GGA-PBE gives a neutral Sn-on-Ge antisite (6-fold site) in SnGe2SeTe2 (P3m1) (24-atom cell, from the pure elements) (remark: doubtful) a defect formation enthalpy ΔH_f of -0.28 eV.
r²SCAN predicts that a neutral Sb-on-Ga antisite (site 5 of 5) in InGa5As5Sb (P3m1) (36-atom cell, from the pure elements) has a defect formation enthalpy ΔH_f of 2.21 eV.
rSCAN gives VPtS4 (P-3m1, no. 164) an electronic density of states near the Fermi level (within about 0.4 eV) of 0.395 states/eV per atom, a spin polarization near the Fermi level of 78.42 % and a largest atomic spin magnetic moment of 1.296 μB.
GGA-PBE predicts that Na2LiAlF6 (Fm-3m, no. 225) has a Voigt-Reuss-Hill Poisson ratio ν_VRH of 0.257, a polycrystalline longitudinal sound velocity of 5.951 km s⁻¹, a transverse elastic wave velocity in the polycrystal of 3.403 km s⁻¹ and a Debye temperature derived from elastic moduli of 504.3 K.
As measured, EuO (Fm-3m) has a saturation moment per atom of 3.4 μB (ground state). GGA-PBE gives EuO (Fm-3m) a total magnetic moment per atom of 3.48 μB/atom.
rSCAN gives a (100) slab of InAl2PAs2 (Imm2, no. 44) (6.1-Å-thick slab) a theoretical E_g of 0.68 eV.
PBE+D3(BJ) gives a free-standing 2D crystal of MgCd2Cl6 (P-31m, no. 162) (3 ML) an electron affinity χ of 4.06 eV.
MACE-MPA-0 (machine-learned potential) gives the (110) surface of V2HfSi (Fm-3m) (8.6 Å film) a surface formation energy of 1.78 J m⁻².
Measurements on the (001) surface of Ni (Fm-3m) find a work function of 5.22 eV ((001) face). GGA-PBEsol gives a (001) slab of Ni (3.5-Å-thick slab) a vacuum work function of 5.13 eV.
GGA-PBEsol gives a (0001) slab of hcp Lu (8.0-Å-thick slab) a surface formation energy of 1.27 J m⁻².
r²SCAN predicts that K at the Rb position in elpasolite Rb2NaFeF6 (1 out of 8) has a unit-cell edge length a of 8.402 Å, an average distance from the dopant site to its 12 nearest neighbors of 2.946 Å and a change in average atomic volume of -0.694 %.
PET-MAD-S 1.6 (machine-learned potential) predicts that the neutral Ru vacancy (next to 4 Nb and 8 Ru) in TaNbRu6 (P4/mmm, no. 123) (32-atom supercell, referenced to the pure elements) has a defect formation enthalpy ΔH_f of 1.95 eV.
PBE+D3(BJ) predicts that P at the Te position in CrSiTe3 (R-3, no. 148) (1 out of 18) has an energy of substitution of 0.69 eV.
PBEsol+D3 gives a (11-20) slab of Ga5P2As3 (R3m, no. 160) (5.9-Å-thick slab) an electron affinity χ of 4.85 eV.
HSE predicts that Y2ScAlO6 (R3) has a theoretical largest gap near E_F of 6.408 eV and a theoretical ε(lowest unoccupied) − ε(highest occupied) of 6.408 eV.
GGA-PBE predicts that InSn (P4/mmm, no. 123) (remark: doubtful: the cell and its end members may not have kept one structure) has a mixing enthalpy (reference states: In and Sn, both in space group I4/mmm) of 2.996 meV per atom.
PET-OMat-S (machine-learned potential) predicts that a (101) slab of Li4WO4 (I4/m, no. 87) (8.8-Å-thick slab) has a surface formation energy of 0.42 J m⁻².
GGA-PBE gives B at the Si position in Ge3Si3N8 (R3, no. 146) (1 out of 6) an energy of substitution of 2.72 eV.
GGA-PBEsol predicts that VTaC2 (P4/mmm, no. 123) has an electronic density of states near the Fermi level (within about 0.2 eV) of 0.508 states/eV per atom and an average band velocity magnitude at E_F of 5.173 10⁵ m/s.
LAK predicts that a sheet of ZrSn2S6 has an electron affinity χ of 5.54 eV.
PET-OMAD-S (machine-learned potential) gives a (10-10) slab of wurtzite SiC (film thickness: 8.0 Å, termination: H) a surface energy γ relative to the bulk crystal and gas-phase H2 of -0.026 J m⁻².
GGA-PBEsol predicts that O at the N position (site 2 of 3) in B4N3P (Cm, no. 8) (1 out of 15) has an energy of substitution of 0.22 eV.
PET-OMat-S (machine-learned potential) gives RuCuAl4 (I422, no. 97) a lowest Γ-point phonon frequency excluding acoustic modes (imaginary reported as negative) of 101.2 cm⁻¹.
r²SCAN gives the neutral Ga vacancy in Ga2AlP3 (Cm, no. 8) (supercell of 30 atoms) a total spin magnetic moment of the cell of 3.001 μB and a largest atomic spin magnetic moment of 0.289 μB.